First-principles data

1. AgCaCoSi$_2$ [No. 119]: SevenNet-0 (machine-learned potential) formation energy from the elements -0.30 eV atom⁻¹
2. Si$_4$V [No. 229]: MACE-MPA-0 (machine-learned potential) formation energy from the elements 0.11 eV atom⁻¹
3. Ti4PbC2Se [P-6m2]: DFT (PBEsol) formation energy from the elements -0.93 eV atom⁻¹
4. C$_4$MoTa$_3$ [No. 166]: hybrid DFT (HSE06) formation energy from the elements -0.51 eV atom⁻¹
5. GaAuTe2 [R-3m]: DFT (PBEsol) formation energy from the elements -0.13 eV atom⁻¹
6. Pb2SeTe [Fd-3m]: DFT (r2SCAN) formation energy from the elements -0.59 eV atom⁻¹
7. AsNa$_2$PZn$_2$ [No. 115]: DFT (r2SCAN) formation energy from the elements -0.38 eV atom⁻¹
8. CoGeLaN [No. 129]: DFT (PBEsol) formation energy from the elements -0.90 eV atom⁻¹
9. Bi$_2$LiNaTe$_4$ [No. 74], Imma-ordered, unlike-pair fraction 62%: SevenNet-l3i5 (machine-learned potential) formation energy from the elements -0.48 eV atom⁻¹
10. SrWF6 [C2/m]: DFT (PBEsol) formation energy from the elements -2.82 eV atom⁻¹
11. Co$_{10}$MoNb [No. 148]: SevenNet-l3i5 (machine-learned potential) formation energy from the elements -0.02 eV atom⁻¹
12. Ba$_2$CoMg$_4$Pt [No. 38], Amm2-ordered, unlike-pair fraction 44%: hybrid DFT (HSE06) (remark: doubtful: it includes the strain energy of another functional's geometry) formation energy from the elements -0.32 eV atom⁻¹
13. AcBa$_2$I$_2$LaO$_4$ [No. 8]: DFT (PBEsol) formation energy from the elements -2.93 eV atom⁻¹
14. In6AlP5Sb2 [R3m]: DFT (r2SCAN) formation energy from the elements -0.29 eV atom⁻¹
15. C$_3$N$_3$V$_2$W$_4$ [No. 156]: PET-OMat-S (machine-learned potential) formation energy from the elements -0.42 eV atom⁻¹
16. Sc5SeS4 [Immm]: DFT-LDA (remark: doubtful: it includes the strain energy of another functional's geometry) formation energy from the elements -2.03 eV atom⁻¹
17. Co$_4$MgSc$_2$Zn [No. 38]: DFT (r2SCAN) (remark: doubtful: it includes the strain energy of another functional's geometry) formation energy from the elements -0.01 eV atom⁻¹
18. Hg$_3$S$_7$SeZn$_5$ [No. 156]: DFT (r2SCAN) formation energy from the elements -0.64 eV atom⁻¹
19. AlCoNiTi [No. 93]: DFT (r2SCAN) formation energy from the elements -0.47 eV atom⁻¹
20. GeIr$_2$Si$_3$Ti$_4$ [No. 38]: hybrid DFT (HSE06) formation energy from the elements -0.97 eV atom⁻¹
21. MoNb$_5$Sn$_2$ [No. 115]: WC (remark: doubtful: it includes the strain energy of another functional's geometry) formation energy from the elements -0.18 eV atom⁻¹
22. BInN$_2$ [No. 164]: DFT (r2SCAN) (remark: doubtful: it relaxed to a cell whose proportions differ from the given one's by over 8%) formation energy from the elements 0.40 eV atom⁻¹
23. HgV [No. 166]: DFT (PBEsol) (remark: not the ground state) formation energy from the elements 0.43 eV atom⁻¹
24. Ag$_2$Cu$_2$Ir$_2$Ni [No. 1], P1-ordered, unlike-pair fraction 68%: DFT (PBEsol) formation energy from the elements 0.32 eV atom⁻¹